## Sc3AlO6 (R3, rhombohedral), at a pressure of 9 GPa
PBEsol results
cell volume per atom: 10.3 Å3/atom

## SrLaAgS2Se (Cmcm, orthorhombic)
MACE-MPA-0 (machine-learned potential) results
heat of formation: -1.62 eV atom⁻¹